DFT results

Within rev-vdW-DF2//r2SCAN+rVV10, the reaction H2O(g) → OH* + H* (dissociative adsorption) at the two atoms of one dimer (bare As and bare As) on clean InAs(001) beta2(2x4) (top dimer, 2.96 nm² surface cell) (remark: not checked against measurements) is found to have a reaction energy (from the separated reactants to the product) of 1.07 eV.
Within r2SCAN+rVV10//rev-vdW-DF2, Al(CH₃)₃Cl(ads) → Al(CH₃)₂Cl(ads) + CH₃(ads) on Ni₂Al₃(101̄1) with Al termination (remark: this method puts whole depositions too far uphill) is found to have a reaction energy (each species adsorbed separately) of -0.82 eV.
Within r2SCAN+rVV10, the reaction Si-N + HBr → Si-Br + H-N of one molecule with one Si-N bond in a-Si₄O₅N₂ (lowest-lying among such bonds considered) (remark: this method missed its lab check on reaction energies; a learned potential made the glass) is found to have a reaction energy (from the free gas and the empty glass, negative if favourable) of -1.57 eV.
The reaction Mg-O-H* + AlMe3 → Mg-O-AlMe2* + CH4 (next cycle's ligand exchange; following O-H* + MgCp2 → O-Mg(C5H5)* + CpH and then O-Mg(C5H5)* + H2O → O-Mg(OH)* + CpH; the grafted Mg is bonded to two O and one OH of the surface) on low-cristobalite SiO₂(101) carrying 4.9 single (Q³) SiOH groups per 100 Å² (1.63 nm² supercell) was studied in r2SCAN+rVV10 (remark: not checked against measurements; the reference surface relaxed to a lower form; the starting fragment isn't quite the equation's; the surface rearranged as it relaxed), where its reaction energy (from the separated reactants to the separated products) equals -1.44 eV, its reaction energy (from the separated reactants to the separated products, at the best site found) equals -1.52 eV, its reaction energy (from the separated reactants to the adsorbed products, before desorption) equals -1.64 eV and its desorption energy of the gaseous product equals 0.20 eV.
Within PBE0-D3(BJ) on r2SCAN+rVV10 geometries, the reaction Si-O + NH3 → Si-NH2 + H-O of one molecule with one Si-O bond in a-HfSiO₄ (a single typical 1.62 Å bond between the attacked Si (bound to 4 O) and the leaving O (bound to 2 Si, bond angle 138°)) (remark: the same calculation in r2SCAN+rVV10 missed its lab check on reaction energies; a learned potential made the glass; other bonds change too; the search is unsure in glasses with a metal) is found to have a reaction energy (from the free gas and the empty glass, negative if favourable) of 0.62 eV.
Within rev-vdW-DF2, the reaction SiCl2F2* → SiCl2F* + F* on Co/Si-terminated CoSi2(110) (remark: not checked against measurements) is found to have a reaction energy (each species adsorbed separately) of -0.55 eV.
Within RPBE//r2SCAN+rVV10, the ligand transfer F* + AlCl2(CH3) → Cl* + AlFCl(CH3), which hands Cl to a top Mg atom (originally bonded to 5 F) on MgF₂ (110) surface (1.58 nm² surface cell) (remark: not checked against measurements; the ligand ends on another atom) is found to have a reaction energy (from the most strongly bound state found to the separated products) of 1.24 eV.
Within r2SCAN+rVV10, the reaction Si-H + H2 → Si-H + H2 of one molecule with one Si-H bond in silicon-rich a-SiN:H ([H] = 13 at.%, cell composition Si₅₂N₅₆H₁₆) (attack at Si bearing 1 H and 3 N, leaving H attached to 1 Si, one 1.48 Å bond chosen as representative) (remark: this method missed its lab check on reaction energies; the glass is a bond-switching model; an exchange, so it measures only a rearrangement of the glass) is found to have a reaction energy (from the free gas and the empty glass, with the by-product removed to the gas, negative if favourable) of 0.00 eV.
The ligand transfer F* + AlCl(CH3)2 → Cl* + AlF(CH3)2, which hands Cl to a top Hf atom (originally bonded to 5 F and 3 O; already with 1 Cl in place of as many F) on fluorinated m-HfO₂(1̄11) with 18.3 F/nm² (1.31 nm² surface cell) was studied in RPBE//r2SCAN+rVV10 (remark: not checked against measurements; the ligand ends on another atom; the starting surface has a lower form; the surface is metastable, as it has a lower form), where its reaction energy (from the most strongly bound state found to the separated products) equals 0.53 eV.
The ligand transfer F* + SiHCl(CH3)2 → H* + SiFCl(CH3)2, which hands H to a top In atom (originally bonded to 6 F) on InF₃ (011̄2) surface (1.17 nm² surface cell) was studied in HSE06-D3(BJ)//r2SCAN+rVV10 (remark: not checked against measurements; other bonds change too), where its reaction energy (from the separated reactants to the separated products) equals -0.19 eV, its reaction energy (from the separated reactants to the adsorbed products, before desorption) equals -1.06 eV and its desorption energy of the gaseous product equals 0.87 eV.
The reaction CH3* → CH2* + H* (decomposition of an adsorbed fragment; the group's H moves to a surface P atom that is three or more bonds from its site, and its C atom bonds to a surface In atom that is two bonds from its site) at two bonded surface atoms (In-CH3 and P-H) on otherwise adsorbate-free InP(110) surface (1.47 nm² surface cell) was studied in r2SCAN+rVV10 (remark: not checked against measurements), where its reaction energy equals 1.97 eV and its reaction energy (to the product, at the best site found) equals 1.10 eV.
The reaction Si-H* + SiH2(NEt2)2 → Si-SiH2(NEt2)* + HNEt2 (ligand exchange on a hydrogen-ended surface) on Si0.5Ge0.5(100)-(2×1), with one H on each dimer atom (1.22 nm² cell) was studied in HSE06-D3(BJ)//r2SCAN+rVV10 (remark: not checked against measurements; one random arrangement of the alloy; the by-product is still bonded), where its reaction energy (from the separated reactants to the adsorbed products, before desorption) equals -0.28 eV and its desorption energy of the gaseous product equals 0.09 eV.
Within rev-vdW-DF2, the reaction NiCp(NO)* → Ni(cyclo[CCHCHCHCH])(NO)* + H* on Ni-terminated δ-Ni2Si(100) (axes b < a < c) precovered with 15.3 Si per nm² (surface cell area 1.05 nm²) (remark: this method puts whole depositions too far uphill; the surface itself rearranges; an adsorbed state may be short-lived) is found to have a reaction energy (each species adsorbed separately) of -0.31 eV.
the reaction Hf(cyclo[C(CH2)CHCHCHCH])(CH3O)(MeCp)(CH3)* → Hf(CH3O)(MeCp)(CH3)* + cyclo[C(CH2)CHCHCHCH]* on Si-terminated HfSi(210) (axes b < c < a) was studied in RPBE//rev-vdW-DF2 (remark: this method puts whole depositions too far uphill; an adsorbate's ring lies on the surface, and has nearly left its metal), where its reaction energy (each species adsorbed separately) equals -1.02 eV.
The reaction Sn-O + HBr → Sn-Br + H-O of one molecule with one Sn-O bond in amorphous SnO2 (at one 2.05 Å bond picked as typical, with the attacked Sn bonded to 6 O, and the leaving O to 3 Sn at angles of 102° and 130° to the bond) was studied in PBE0-D3(BJ) on r2SCAN+rVV10 geometries (remark: the same calculation in r2SCAN+rVV10 missed its lab check on reaction energies; a learned potential made the glass; other bonds change too; the search is unsure in glasses with a metal; includes a lasting rearrangement of the glass), where its reaction energy (from the free gas and the empty glass, negative if favourable) equals 2.10 eV.
SiF₂I* → SiF₂* + I* on Si/Ti-terminated Ti₅Si₃(0001) was studied in optB88-vdW//rev-vdW-DF2 (remark: not checked against measurements; the program warned about an electronic state), where its reaction energy (each species adsorbed separately) equals -1.35 eV.
N₂O(ads) → N₂(ads) + O(ads) on Mo(110) at a Cl precoverage of 8.9 nm⁻² (surface cell area 1.12 nm²) was studied in RPBE//rev-vdW-DF2 (remark: not checked against measurements; the layer rearranges into a higher form than its reference, and a lower one may exist; an adsorbed state may be short-lived), where its reaction energy (each species adsorbed separately) equals -3.32 eV.
Within RPBE//rev-vdW-DF2, the reaction HI* + O* → OH* + I* on Si-terminated ZrSi2(021) (axes c < a < b) (remark: not checked against measurements) is found to have a reaction energy (each species adsorbed separately) of -1.37 eV.
The reaction Sn-O + HF → Sn-F + H-O of one molecule with one Sn-O bond in a-ZnSnO₃ (single typical site, bond length 2.04 Å, target Sn coordination: 6 O, leaving O coordination: 2 Sn and 1 Zn, angles to the bond at O: 127°, 128°) was studied in r2SCAN+rVV10 (remark: this method missed its lab check on reaction energies; a learned potential made the glass; other bonds change too; the search is unsure in glasses with a metal; the molecule falls apart with no barrier; the attacked bond doesn't fully break; includes a lasting rearrangement of the glass), where its reaction energy (from the free gas and the empty glass, negative if favourable) equals -0.15 eV.
Within rev-vdW-DF2, SiIOCH(CH₃)₂(ads) → SiOCH(CH₃)₂(ads) + I(ads) on C54-TiSi₂(131) (Si/Ti termination, a < b < c) (remark: not checked against measurements) is found to have a reaction energy (each species adsorbed separately) of -0.37 eV.
Within HSE06-D3(BJ)//r2SCAN+rVV10, the etch step (*N)2SiF2 + HCl(g) → (*N)SiClF2 + *NH (HCl breaking the Si-N back bond; once the site has reacted with 1 HF) on amorphous Si₃N₄ substrate covered with NH₂ at 4.3 per nm² and NH at 4.3 per nm² (at the silicon atom that originally has 1.59 and 1.60 Å Si-F bonds and 1.71 and 1.73 Å Si-N bonds, losing the 1.71 Å bond, 1.16 nm² per cell) (remark: not checked against measurements; its edge-sharing tetrahedra may be unusually reactive; one patch of a glass that a learned potential made; one site of one small amorphous model; the surface is metastable, as it has a lower form) is found to have a reaction energy (from the separated reactants to the product) of -0.35 eV.
the surface reaction AlH₂I* → AlHI* + H* on aluminum-terminated D023-ZrAl₃(110) was studied in r2SCAN+rVV10//rev-vdW-DF2 (remark: this method puts whole depositions too far uphill), where its reaction energy (each species adsorbed separately) equals 0.23 eV.
Within optB88-vdW//rev-vdW-DF2, cleavage of iodine from surface-bound AlFI, with AlF and I both staying adsorbed, on NiAl(100) terminated by aluminum (remark: this method puts whole depositions too far uphill) is found to have a reaction energy (each species adsorbed separately) of -0.62 eV.
Within r2SCAN+rVV10, the reaction Al-O + HF → Al-F + H-O of one molecule with one Al-O bond in a-MgAl₂O₄ (lowest-lying among such bonds considered) (remark: this method missed its lab check on reaction energies; a learned potential made the glass; the search is unsure in glasses with a metal; the attacked bond doesn't fully break; includes a lasting rearrangement of the glass) is found to have a reaction energy (from the free gas and the empty glass, negative if favourable) of -2.19 eV.
the surface reaction CH₃CH(CH₃)NC(CH₃)NC(CH₃)CH₃* → CH₃CH(CH₃)NC(CH₃)N* + CH₃CCH₃* on θ-phase CuAl₂(101) (Al/Cu termination) was studied in RPBE//rev-vdW-DF2 (remark: not checked against measurements), where its reaction energy (each species adsorbed separately) equals -0.34 eV.
Within r2SCAN+rVV10//rev-vdW-DF2, the reaction H₂O* → OH* + H* on Si-terminated PtSi(011) (axes b < a < c) precovered with 15.8 Si per nm² (surface cell area 1.58 nm²) (remark: not checked against measurements; the surface itself rearranges; the layer rearranges into a lower form than its reference; an adsorbed state may be short-lived; the search may have missed a lower arrangement of the layer) is found to have a reaction energy (each species adsorbed separately) of -1.70 eV.
The etch step (*Si)2(*SiCl)SiCl + HCl(g) → (*Si)2SiCl2 + *SiHCl (HCl breaking the Si-Si dimer bond; doped with As; As in place of a subsurface Si, two bonds from the site) on (2×1)-reconstructed Si(100) surface with each dimer atom capped by a single Cl (1.18 nm² surface cell) was studied in rev-vdW-DF2//r2SCAN+rVV10 (remark: not checked against measurements; a state is metallic, and so sensitive to the k-mesh; for very heavy doping, and the dopant's effect is uncertain by about 0.1 eV), where its reaction energy (from the separated reactants to the product) equals -0.01 eV.
the dissociation of cyclo[CH₂CH₂CH₂CH₂CH₂]* into cyclo[CH₂CH₂CH₂CH₂CH]* and H* on Sc/Si-terminated ScSi(010) (c < a < b setting) was studied in optB88-vdW//rev-vdW-DF2 (remark: not checked against measurements), where its reaction energy (each species adsorbed separately) equals -0.15 eV.
MoBr₃* → MoBr₂* + Br* on the Mo/Si-terminated (110) surface of tetragonal MoSi₂ was studied in RPBE//rev-vdW-DF2 (remark: this method puts whole depositions too far uphill), where its reaction energy (each species adsorbed separately) equals 0.04 eV.
Within rev-vdW-DF2, the decomposition of surface-bound HCOO to surface-bound HCO and oxygen adatom on Pt(111) (remark: not checked against measurements) is found to have a reaction energy (each species adsorbed separately) of 0.76 eV.
Within r2SCAN+rVV10//rev-vdW-DF2, the surface reaction cyclo[C(CH₂CH₃)CH₂CH₂CH₂CH](ads) → cyclo[C(CH₂CH₃)CH₂CH₂CHCH](ads) + H(ads) on Ir(100) (remark: not checked against measurements) is found to have a reaction energy (each species adsorbed separately) of -0.64 eV.
the reaction Al(acac)(CH3)* → Al(acac)* + CH3* on Al/Cu-terminated η2-CuAl(001) (axes b < c < a) (acac: acetylacetonate) was studied in rev-vdW-DF2 (remark: this method puts whole depositions too far uphill), where its reaction energy (each species adsorbed separately) equals 0.61 eV.